* scission of surface-bound (CH$_{3}$)$_{3}$CNH into surface-bound CH$_{3}$C(CH$_{3}$)NH and CH$_{3}$ on the Hf/N termination of HfN(100): r2SCAN+rVV10//rev-vdW-DF2 (remark: the same calculation in rev-vdW-DF2 missed its lab check) activation barrier relative to the adsorbed reactant 1.42 eV
* cleavage of SiH$_{2}$I$_{2}$* into SiH$_{2}$I* + I* on a NbSi$_{2}$(10$\bar{1}$2) slab terminated by Si and pre-covered by 7.8 CH$_{3}$O per nm², 1.53 nm² cell: optB88-vdW//rev-vdW-DF2 (remark: the same calculation in rev-vdW-DF2 missed its lab check on clean surfaces' barriers; the surface itself rearranges; it may split as it lands; the saddle has no imaginary mode on a rigid slab; the layer rearranges into a higher form than its reference, and a lower one may exist) activation barrier relative to the adsorbed reactant 2.91 eV
* reaction HfCpCl2* → HfCl2* + (Cp)* on Si-terminated HfSi(210) (axes b < c < a): rev-vdW-DF2 (remark: this method missed its lab check; DFT didn't follow the whole path) activation barrier relative to the adsorbed reactant 1.42 eV
* the reaction HCOOH* → CHOH* + O* on Ru(0001) precovered with 5.9 O per nm², 1.02 nm² cell: rev-vdW-DF2 (remark: this method missed its lab check on clean surfaces' barriers; the barrier may be too high, as the path starts above the reactants' lowest state) activation barrier relative to the adsorbed reactant 1.17 eV, E$_{a}$ of the reverse step, with the products adsorbed apart as the reference 0.92 eV, ΔΔE_TS (covered − clean, each vs. gas phase) 0.43 eV
* the reaction CH3C(CH2)N* → CH3CN* + CH2* on Si-terminated CoSi2(111) precovered with 5.4 N per nm², 1.12 nm² cell: optB88-vdW//rev-vdW-DF2 (remark: the same calculation in rev-vdW-DF2 missed its lab check on clean surfaces' barriers; the surface itself rearranges; the layer has a lower arrangement that the search missed; the barrier may be too high, as the path starts above the reactants' lowest state; may include a further rebuilding of the surface; the layer is metastable) activation barrier relative to the adsorbed reactant 2.57 eV
* PF$_{2}$O* → PFO* + F* on Rh(100): optB88-vdW//rev-vdW-DF2 (remark: the same calculation in rev-vdW-DF2 missed its lab check) activation barrier relative to the adsorbed reactant 0.95 eV
* reaction Al(CH3)2Cl* → Al(CH3)Cl* + CH3* on Al-terminated γ-TiAl(110) precovered with 8.8 Cl per nm², 1.37 nm² cell: r2SCAN+rVV10//rev-vdW-DF2 (remark: the same calculation in rev-vdW-DF2 missed its lab check on clean surfaces' barriers; the surface itself rearranges; the layer rearranges into a lower form than its reference; an adsorbed state may be short-lived; the layer has a lower arrangement that the search missed; the barrier may be far too high, as the path may not begin at the reactant's lowest pose; the saddle has no imaginary mode on a rigid slab; counts from the reactant's rearranged layer; the top may be too high, as its layer is in a higher form than the reactant's; the search may have missed a lower arrangement of the layer; may include a further rebuilding of the surface; the layer is metastable; the saddle is mainly another motion than the bond's breaking; the slab's lower magnetic state isn't used) activation barrier relative to the adsorbed reactant 1.54 eV
* the reaction Mo(N(CH3)2)4* → Mo(N(CH3)2)3* + N(CH3)2* on Si-terminated tetragonal MoSi2(112) precovered with 1.2 N(CH3)2 per nm², 1.65 nm² cell: rev-vdW-DF2 (remark: this method missed its lab check on clean surfaces' barriers; the saddle has no imaginary mode on a rigid slab; the barrier may be too low, as DFT didn't follow the whole path) activation barrier relative to the adsorbed reactant 0.01 eV, E$_{a}$ of the reverse step, with the products adsorbed apart as the reference 2.43 eV, transition-state energy relative to the gas-phase reactant -3.19 eV
* the reaction Ir(cod)(Cp)* → Ir(cyclo[CH2CH2CHCHCH2CHCHCH])(Cp)* + H* on Ir(100), cod: 1,5-cyclooctadiene: rev-vdW-DF2 (remark: this method missed its lab check) activation barrier relative to the adsorbed reactant 0.71 eV, transition-state energy relative to the gas-phase reactant -1.07 eV
* the reaction CH3NC* → CH2NC* + H* on Si/Ti-terminated C54-TiSi2(131) (axes a < b < c): optB88-vdW//rev-vdW-DF2 (remark: the same calculation in rev-vdW-DF2 missed its lab check) activation barrier relative to the adsorbed reactant 0.90 eV
* the reaction Mo((CH3)3CN)2(N(CH3)2)2* → Mo((CH3)3CN)2(CH3NCH2)(N(CH3)2)* + H* on Mo(110) precovered with 14.3 Zn per nm², 1.75 nm² cell: r2SCAN+rVV10//rev-vdW-DF2 (remark: the same calculation in rev-vdW-DF2 missed its lab check on clean surfaces' barriers) activation barrier relative to the adsorbed reactant 1.68 eV, transition-state energy relative to the gas-phase reactant -0.06 eV
* surface reaction AlHI* → AlH* + I* over η2-CuAl(001) (Al/Cu termination, b < c < a setting): rev-vdW-DF2 (remark: this method missed its lab check) activation barrier relative to the adsorbed reactant 0.26 eV
* the reaction AlClI3* → AlI3* + Cl* on Al-terminated NiAl(100): r2SCAN+rVV10//rev-vdW-DF2 (remark: the same calculation in rev-vdW-DF2 missed its lab check; an adsorbate has partly split) activation barrier relative to the adsorbed reactant 0.23 eV
* AlCl3* → AlCl2* + Cl* on the Al-terminated RuAl(100) surface with 1.9 PF3/nm² preadsorbed, lateral cell area: 1.07 nm²: RPBE//rev-vdW-DF2 activation barrier relative to the adsorbed reactant 0.44 eV, transition-state energy relative to the gas-phase reactant -0.96 eV
* dissociation of Mo(NH$_{3}$)(PF$_{3}$)$_{3}$* into Mo(PF$_{3}$)$_{3}$* and NH$_{3}$* on Mo/N-terminated β-Mo$_{2}$N(001): optB88-vdW//rev-vdW-DF2 (remark: the same calculation in rev-vdW-DF2 missed its lab check) activation barrier relative to the adsorbed reactant 0.03 eV
* the reaction TiO(CH3CH(CH3)O)* → TiO* + CH3CH(CH3)O* on N/Ti-terminated TiN(100): optB88-vdW//rev-vdW-DF2 (remark: the same calculation in rev-vdW-DF2 missed its lab check) activation barrier relative to the adsorbed reactant 1.86 eV
* CoH(PF$_{3}$)$_{4}$* → CoH(PF$_{3}$)$_{3}$* + PF$_{3}$* on the (100) face of CoSi, Co/Si-terminated, with 5.1 CH$_{3}$ nm⁻² preadsorbed, 1.56 nm² cell: RPBE//rev-vdW-DF2 (remark: it may split as it lands; only an estimate, as no saddle converged; the reactant is unbound in this method, so this means little) activation barrier relative to the adsorbed reactant 3.23 eV
* decomposition of surface-bound SiHCl$_{3}$ to surface-bound SiCl$_{3}$ and H on Si-terminated MnP-type RhSi(011) (b < a < c) bearing a Rh precoverage of 20.2 per nm², 1.58 nm² cell: optB88-vdW//rev-vdW-DF2 (remark: the same calculation in rev-vdW-DF2 missed its lab check on clean surfaces' barriers; an adsorbed state may be short-lived; it may split as it lands; the path may rise further; only an estimate, as no saddle converged; further bonds break past the saddle) activation barrier relative to the adsorbed reactant 0.21 eV
* HCN* dissociation to CH* + N* on the (110) face of Al-terminated D0₂₃ (ZrAl3-type) ZrAl$_{3}$: r2SCAN+rVV10//rev-vdW-DF2 (remark: the same calculation in rev-vdW-DF2 missed its lab check) activation barrier relative to the adsorbed reactant 0.58 eV, transition-state energy relative to the gas-phase reactant -1.32 eV
* reaction Pt(CH3)2(CO)2* → Pt(CH3)(CO)2* + CH3* on Si-terminated PtSi(011) (axes b < a < c) precovered with 17.7 Pt per nm², 1.58 nm² cell: optB88-vdW//rev-vdW-DF2 (remark: the same calculation in rev-vdW-DF2 missed its lab check on clean surfaces' barriers; an adsorbed state may be short-lived; it may split as it lands) activation barrier relative to the adsorbed reactant 0.50 eV
* F loss from MoF$_{5}$* to give MoF$_{4}$* and F* on the Si-terminated (110) facet of Mo$_{3}$Si already carrying 14.8 H adatoms per nm², 1.35 nm² cell: r2SCAN+rVV10//rev-vdW-DF2 (remark: the same calculation in rev-vdW-DF2 missed its lab check on clean surfaces' barriers; the layer rearranges into a higher form than its reference, and a lower one may exist; it may split as it lands; further bonds break past the saddle) activation barrier relative to the adsorbed reactant 0.43 eV
* the reaction Al(CH3)2Cl* → Al(CH3)Cl* + CH3* on Al/Sc-terminated Al3Sc(111) precovered with 3.0 (Cp) per nm², 2.03 nm² cell: r2SCAN+rVV10//rev-vdW-DF2 (remark: the same calculation in rev-vdW-DF2 missed its lab check on clean surfaces' barriers; the surface itself rearranges; may include a further rebuilding of the surface) activation barrier relative to the adsorbed reactant 0.84 eV
* reaction Al(CH3CH(CH2)CH3)2(iPr-amd)* → Al(CH3CH(CH2)CH3)(iPr-amd)* + CH3CH(CH2)CH3* on Al/Cu-terminated θ-CuAl2(101), iPr-amd: N,N'-diisopropylacetamidinate: optB88-vdW//rev-vdW-DF2 (remark: the same calculation in rev-vdW-DF2 missed its lab check) activation barrier relative to the adsorbed reactant 0.59 eV, transition-state energy relative to the gas-phase reactant -0.79 eV
* TaBr* dissociation to Ta* + Br* on Si-terminated TaSi$_{2}$(10$\bar{1}$2) at a preadsorbed Cl density of 3.9 nm⁻², 1.53 nm² cell: RPBE//rev-vdW-DF2 (remark: the layer rearranges into a higher form than its reference, and a lower one may exist; only an estimate, as no saddle converged) activation barrier relative to the adsorbed reactant 2.28 eV
* the reaction SiCl2CH2CHCH2* → CH2CHCH2* + SiCl2* on Ni/Si-terminated NiSi(010) (axes b < a < c): optB88-vdW//rev-vdW-DF2 (remark: the same calculation in rev-vdW-DF2 missed its lab check; the saddle has no imaginary mode on a rigid slab) activation barrier relative to the adsorbed reactant 1.19 eV
* the reaction cyclo[CH(SiCl3)CHCHCHCH]* → (Cp)* + SiCl3* on Si-terminated ZrSi2(021) (axes c < a < b): RPBE//rev-vdW-DF2 activation barrier relative to the adsorbed reactant 1.81 eV, transition-state energy relative to the gas-phase reactant 1.82 eV
* cleavage of chlorine from surface-bound Al(C$_{2}$H$_{5}$)Cl$_{2}$, with Al(C$_{2}$H$_{5}$)Cl and Cl both staying adsorbed, on Ni$_{2}$Al$_{3}$(10$\bar{1}$1) terminated by aluminum: RPBE//rev-vdW-DF2 activation barrier relative to the adsorbed reactant 0.34 eV, transition-state energy relative to the gas-phase reactant -1.24 eV
* the reaction AlH3(N(CH3)3)* → AlH3* + N(CH3)3* on Al-terminated Al3Ti(110) precovered with 17.1 Al per nm², 1.4 nm² cell: rev-vdW-DF2 (remark: this method missed its lab check on clean surfaces' barriers) activation barrier relative to the adsorbed reactant 0.79 eV, transition-state energy relative to the gas-phase reactant -0.12 eV, ΔΔE_TS (covered − clean, each vs. gas phase) 0.77 eV